Calculated properties

* GeSc2Te4 in No. 119, (1 0 0) surface, 5.8 Å slab: HSEsol computed band gap 1.40 eV
* MgPb4S2Se3 in No. 160, (11-20) surface, 8.3 Å slab: HISS+SOC (remark: doubtful: the cells may differ in a second way, such as a distortion that only some of them made, so their differences needn't come from the stated change) computed band gap 1.92 eV
* MgO6Ti3, thin film exposing the (11-20) face, about 8 Å thick, orientation given in the ordered crystal's axes, with carbon in place of the outermost oxygen: HISS computed band gap 1.19 eV
* PPt2Te3 in No. 164: HSE06 computed band gap 0.00 eV